With PET-OMat-S (machine-learned potential), we obtain for hexagonal Nb₃Pt₃Ge₂Si in P6̄2m, hexagonal a bulk modulus K of 200 GPa.